Simulation summary

Compound; Symmetry; Case; Theory; Remark; Result
Ru(0001) with adsorbed RuOF; -; -; RPBE//rev-vdW-DF2; the same calculation in rev-vdW-DF2 missed its lab check; "surface binding energy of the adsorbate, Eb (negative if bound) -3.94 eV; formation energy taking Ru(s), HF(g), H₂O(g) and H₂(g) as the reference states 0.77 eV"
O vacancy with two H inside, in amorphous InZnO (cation ratio In:Zn = 1:3); -; -; HSE06 (relaxed in HSE06); "a learned potential made the glass; not checked against measurements; in r2SCAN it would probably ionise first at some sites; a larger cell would probably lower r2SCAN's barrier at most sites"; standard deviation across sites of the lowest single-step barrier for H₂ formation from two metal-bound H atoms in charge state 0 0.41 eV
gaseous Ti(SH)4; -; name: tetrakis(sulfanyl)titanium; CCSD(T)//ωB97X-D3(BJ); not checked against measurements; "vertical ionization potential 9.79 eV; adiabatic ionization energy 9.13 eV; electron affinity at the fixed neutral geometry 1.78 eV"
gas-phase dissociation InMe2(dmae)⁻ (rearranged) → InMe2⁻ + dmae; -; dmae: 2-dimethylaminoethoxo; ωB97M-V//ωB97X-D3(BJ); "not checked against measurements; the ion is at best metastable; a dipole-bound anion wouldn't show in this basis"; fragmentation energy at 0 K 2.70 eV
decomposition of SiH₂Br* into SiHBr* and H* over the Mo/Si-terminated (110) facet of MoSi₂ in its tetragonal phase; -; -; harmonic transition-state theory on r2SCAN+rVV10//rev-vdW-DF2; "the same calculation in rev-vdW-DF2 missed its lab check on barriers; a lower path, on which other bonds change too, may exist; further bonds break past the saddle"; "lg(k_fwd/s⁻¹) at 200 °C 6.8; lg(k_fwd/s⁻¹) at 300 °C 7.8; lg(k_fwd/s⁻¹) at 400 °C 8.5; log10 of the reverse rate constant in s⁻¹ at 300 °C, per site at unit coverages 6.5"
adsorbate-free GaN(112̄0); -; "reaction SiH4(g) → SiH3* + H* (dissociative adsorption; SiH3 goes to the N atom and H to the Ga atom) at two bonded surface atoms (bare Ga and bare N), 1.14 nm² surface cell"; transition-state theory on HSE06-D3(BJ)//r2SCAN+rVV10; r2SCAN+rVV10 missed its lab check on barriers; "log10 r (r in s⁻¹ per free site), from the gas phase at 1 Torr and 700 °C 3.8; log10 r (r in s⁻¹ per free site), from the gas phase at 1 Torr and 900 °C 3.5; log10 r (r in s⁻¹ per free site), from the gas phase at 1 Torr and 1100 °C 3.4; base-10 logarithm of the rate constant (s⁻¹) at 700 °C, with the adsorbed state as the initial state 10.8; base-10 logarithm of the rate constant (s⁻¹) at 900 °C, with the adsorbed state as the initial state 11.2; base-10 logarithm of the rate constant (s⁻¹) at 1100 °C, with the adsorbed state as the initial state 11.4"
reaction CH₂FCHF(g) → CH₂FCH(g) + F(g); -; parent molecule: 1,2-difluoroethyl radical; r2SCAN-D4//ωB97X-D3(BJ); "not checked against measurements; a ground state's spin is unsure"; bond dissociation energy D_0 5.15 eV
non-crystalline In–Ga–Zn oxide with [In]:[Ga]:[Zn] = 5:1:3; -; In atom (bonded to 6 O at 2.13 to 2.27 Å) (the lower in coupling of 2 such), pristine, quenched model 2; LAK on r2SCAN geometries; "such values missed their lab check, which had only other elements; a learned potential made the glass"; C_Q(¹¹⁵In) -152 MHz
HfSi2; Cmcm; 0.2 at.% excess Hf; PBEsol + dilute-defect thermodynamics; the same calculation in r2SCAN missed its lab check on diffusion in compounds; "effective activation energy for Si vacancy-mediated diffusion along the a axis at 300 °C (formation + migration) 1.30 eV; apparent a-axis diffusion activation energy at 300 °C, Hf antisite–vacancy complex mechanism, formation plus migration 2.15 eV; effective diffusion activation energy Ea at 300 °C, Si self-interstitial mechanism, a direction, sum of formation and migration energies 5.13 eV"
cubic In₂O₃; -; Ni incorporated on the In sublattice, Wyckoff 8a site, 6-fold coordinated by O, mean neighbour distance 2.18 Å; DD-RSH-CAM; this method missed its lab check on levels; "0–0 transition energy for hole capture starting from charge state -1 1.85 eV; Franck-Condon shift dFC for capture of a hole by a center of charge -1 0.99 eV; avg. phonon energy (h⁺ capture at q = -1) 61 meV; lower bound on the HR factor for hole capture at charge -1 16.3; ΔEb (classical, nonradiative hole capture, q = -1) 0.18 eV; emission peak energy for radiative hole capture in charge state -1 0.86 eV"
AlN; P63mc; basal 30° Shockley partial, Burgers vector 1/3⟨1-100⟩, line along ⟨11-20⟩, glide plane (0001), core structure: shuffle set, without the glide set's core column, dipole array with cores 14 Å apart; dielectric-dependent r2SCAN hybrid on r2SCAN geometries; the same calculation in r2SCAN missed its lab check; core energy relative to the lowest-energy core structure in r2SCAN, average of the Al and N cores 0.759 eV/Å
isolated system of one neutral sodium atom and one neutral krypton atom; -; Φ = V/VC, with VC the bare-nucleus Coulomb repulsion, lowest electronic state found; scalar-relativistic r2SCAN; not checked against measurements; "screening function Φ(R = 0.5 Å) 0.0729; screening function Φ(R = 0.6 Å) 0.0515; screening function Φ(R = 0.7 Å) 0.0355; screening function Φ(R = 0.8 Å) 0.0247; screening function Φ(R = 0.9 Å) 0.0178; screening function Φ(R = 1 Å) 0.0134"
Si3Ge (P-4m2) with P on 0.694% of the Si sites (2.5×10²⁰ cm⁻³); -; ordered alloy, periodic array of neutral dopants, site beside 4 Si, at the undoped r2SCAN lattice, site symmetry -42m, no spin-orbit coupling; TASK on r2SCAN geometries; "not checked against measurements; another form is close in energy, and other methods may prefer it"; "energy of the conduction valley at 0.33 of the way from Γ to Z relative to the band edge (undoped host) 0.254 eV; change on doping in the energy of the conduction valley at 0.33 of the way from Γ to Z relative to the band edge -0.016 eV"
non-crystalline In–Ga–Zn oxide with [In]:[Ga]:[Zn] = 1:1:4; -; In atom (bonded to 6 O at 2.06 to 2.27 Å), pristine, quenched model 3; HSE06 on r2SCAN geometries; "such values missed their lab check, which had only other elements; a learned potential made the glass"; C_Q(¹¹⁵In) 218 MHz
gas-phase reaction SiCl3(NHMe) → SiHCl3 + HN=CH2; -; -; ωB97M-V//PBE0-D3(BJ); not checked against measurements; "reaction enthalpy ΔHr at T = 298 K 183.9 kJ mol⁻¹; Gibbs free energy of reaction at 298 K and 1 bar 140 kJ mol⁻¹; Gibbs free energy of reaction at 500 K and 1 bar 109 kJ mol⁻¹; Gibbs free energy of reaction at 700 K and 1 bar 79 kJ mol⁻¹"
amorphous Si3N4 with 4.3 NH2 and 4.3 NH per nm², carrying the product of Mo(C6H6)2 → Mo(C6H6)* + C6H6; -; reaction Mo(C6H6)* + H2 → MoH(C6H6·H)*, in-plane cell area 1.16 nm², pressure of the gas 10 Pa; transition-state theory on HSE06-D3(BJ)//r2SCAN+rVV10; "not checked against measurements; a lower path may exist; includes a rearrangement of the surface; its edge-sharing tetrahedra may be unusually reactive; its electronic state is in doubt; one patch of a glass that a learned potential made; the adsorbed molecule has a nearly broken bond; the precursor's own reaction is doubtful; the product can fall back, so it assumes a further step that takes 1 s; the slab has a lower form; with estimated vibrations"; "common logarithm of the net per-site reaction rate in s⁻¹ at 150 °C, competition from other reactions ignored -12.2; common logarithm of the net per-site reaction rate in s⁻¹ at 250 °C, competition from other reactions ignored -11.8; common logarithm of the net per-site reaction rate in s⁻¹ at 350 °C, competition from other reactions ignored -11.6; common logarithm of the net per-site reaction rate in s⁻¹ at 450 °C, competition from other reactions ignored -11.4"
gas-phase dissociation Me-amd⁻ → CH3NC(CH3)NCH2 + H⁻; -; parent molecule: the neutral radical of the N,N'-dimethylacetamidinato ligand; ωB97M-V//ωB97X-D3(BJ); not checked against measurements; fragmentation energy at 0 K 2.65 eV
4H-SiC; -; Si self-interstitial, 4H polytype, charge 0, on the Si site with 4 C at 1.89 to 1.90 Å, atom: C with 5 Si at 1.89 to 2.03 Å, 1.9 Å from the defect; PBEsol ΔSCF on r2SCAN geometries; such values missed their lab check; "ΔEB(C 1s) relative to the same site in the perfect lattice 0.84 eV; ΔEB(C 1s) relative to the perfect-crystal C site average 0.86 eV"
clean m-ZrO₂(1̄11); -; "C atom (in C3H9Si; bonded to 3 H and Si; one of 3 alike) of reacted SiHMe3 (split into C3H9Si (on O) and H (on Zr)), adsorption density 0.75 nm⁻²"; r2SCAN ΔSCF on r2SCAN+rVV10 geometries; "not checked against measurements; other products may be lower"; "core-level C 1s binding-energy shift (relative to C bonded to 3 H and Si in gaseous SiHMe3) -0.69 eV; initial-state part of the C 1s shift (relative to C bonded to 3 H and Si in gaseous SiHMe3) 0.61 eV; final-state (screening) part of the C 1s shift (relative to C bonded to 3 H and Si in gaseous SiHMe3) -1.30 eV"
Al on the Hf sublattice at the 180° domain boundary on (100) in polar orthorhombic Hf₀.₅Zr₀.₅O₂ (Pca2_1, No. 29); -; with the tetragonal pattern reversed and the polar layers in register, cations ordered in planes that alternate along c, charge -1, defect at (0, 0, 0) of the non-polar parent's cell, one defect per 51 Å² of wall, wall moving with oxygen crossing the cation plane; LDA on r2SCAN+rVV10 geometries; "not checked against measurements; the wall slides freely from some places; uncorrected for its images' field, which can attract the wall"; "maximum cumulative energy rise as the domain wall passes the defect, easier direction 0.445 eV; maximum cumulative energy rise as the domain wall passes the defect, harder direction 0.617 eV"
amorphous HfO2 with 6.7 OH per nm²; -; "reaction O-H* + HfCp(NMe2)3 → O-Hf(C5H5)(NMe2)2* + HNMe2 (HfCp(NMe2)3 = (cyclopentadienyl)tris(dimethylamido)hafnium) at a full inhibitor layer of methanethiol (bound by MeSH + OH* → CH3S* + H2O; 3.3 per nm²), 1.19 nm² cell"; ωB97M-V//r2SCAN+rVV10; "not checked against measurements; a spectator ligand has slipped on or left its metal; one patch of a glass that a learned potential made"; reaction energy to the adsorbed products, relative to the separated reactants -0.64 eV
clean Ir(111); -; butanethiol adsorbed, 1.02 nm² supercell; transition-state theory on rev-vdW-DF2//r2SCAN+rVV10; this method missed its lab check on desorption; "Arrhenius activation energy of molecular desorption at 250 °C 1.58 eV; log10 of the molecular desorption rate constant in s⁻¹ at 150 °C -0.8; log10 of the molecular desorption rate constant in s⁻¹ at 250 °C 2.9; log10 of the molecular desorption rate constant in s⁻¹ at 350 °C 5.3; log10 of the molecular desorption rate constant in s⁻¹ at 450 °C 7.0"
the gas-phase reaction ZrEt4 + H2S → ZrEt3(SH) + C2H6; -; -; ωB97M(2)//PBE0-D3(BJ); "not checked against measurements; the barrier from the reactants' complex may be much higher"; one-step enthalpic barrier at 298 K, measured from the isolated reactants 1.1 kJ mol⁻¹
amorphous Al₂O₃ (7.2 OH per nm²) with Ru(EtCp)2 chemisorbed at a surface O-H site as O-Ru(EtCp)* after loss of one ethylcyclopentadiene molecule; -; reaction Ru(EtCp)* + H2 → RuH* + EtCpH, 1.11 nm² supercell; ωB97M-V//r2SCAN+rVV10; "not checked against measurements; one patch of a glass that a learned potential made; the reference surface relaxed to a lower form; the slab has a lower form"; "reaction energy to the adsorbed products, relative to the separated reactants 0.49 eV; overall reaction energy, separated reactants to separated products 3.88 eV; reaction energy between isolated reactants and isolated products, surface annealed 3.23 eV; energy of desorption of the volatile product 3.39 eV"
InGaZnO₄ in the amorphous phase; -; 24 In atoms, pristine, quenched model 4; DFT-r2SCAN; "such values missed their lab check, which had only other elements; a learned potential made the glass"; "average absolute nuclear quadrupole coupling constant C_Q of ¹¹⁵In across all sites 186 MHz; mean absolute ¹¹⁵In quadrupolar coupling constant C_Q over the 12 sites coordinated by 5 O atoms 212 MHz; mean absolute ¹¹⁵In quadrupolar coupling constant C_Q over the 10 sites coordinated by 6 O atoms 156 MHz"
the reaction Mo(C2H5)I3* + H* → MoI3* + C2H6* on Mo(110); -; -; harmonic transition-state theory on RPBE//rev-vdW-DF2; "a bond is so stretched that an adsorbate may be little more than its pieces; further bonds break past the saddle"; log10 of the reverse rate constant in s⁻¹ at 300 °C, per site at unit coverages 4.3
TaCl5 adsorbed on bare Ge(100), with buckled dimers (p(2×2)); -; coverage 0.78 per nm², intact; r2SCAN+rVV10; -; "sum of the net atomic Bader charges over the adsorbate -0.37 e; adsorption-induced change in vacuum level, ΔE_vac 0.29 eV"
TaC; No. 225; Mo incorporated on the Ta sublattice, chemical potentials bounded by the elemental phases or spontaneous vacancy formation, competing compounds not considered; PBEsol on r2SCAN geometries; not checked against measurements; "dissolution energy of Mo from bulk Mo (Ta-rich) 0.58 eV; dissolution energy of Mo from bulk Mo (C-rich) 0.15 eV"
SrPd₅; No. 191; single-crystalline, specularity parameter p = 0, average over crystal orientations; PBEsol + a Boltzmann size-effect model; "not checked against measurements; its bulk resistivity comes from a calculation that missed its lab check"; "295 K resistivity of a square nanowire, 5 nm × 5 nm cross-section 39.9 μΩ cm; 295 K resistivity of a square nanowire, 10 nm × 10 nm cross-section 28.9 μΩ cm; 295 K resistivity of a square nanowire, 20 nm × 20 nm cross-section 23.4 μΩ cm; 295 K resistivity of a square nanowire, 50 nm × 50 nm cross-section 20.2 μΩ cm"
gas-phase dissociative ionization e⁻ + RhCp(C2Me2)(CO) → Rh(C2Me2)(CO)⁺ + Cp + 2 e⁻; -; C2Me2: 2-butyne; r2SCAN-D4//ωB97X-D3(BJ); not checked against measurements; 0 K thermochemical threshold energy 10.11 eV
gaseous GaHMe2; -; name: hydridodimethylgallium; ωB97M-V without VV10//ωB97X-D3(BJ); -; magnitude of the dipole moment 0.56 D
reaction Ti(CH3CH(CH2)CH3)Cl3* → Ti(CH3C(CH2)CH3)Cl3* + H* on Al-terminated γ-TiAl(110); -; -; harmonic transition-state theory on RPBE//rev-vdW-DF2; further bonds break past the saddle; "lg(k_fwd/s⁻¹) at 200 °C 6.0; lg(k_fwd/s⁻¹) at 300 °C 7.3; lg(k_fwd/s⁻¹) at 400 °C 8.2; log10 of the reverse rate constant in s⁻¹ at 300 °C, per site at unit coverages 10.6"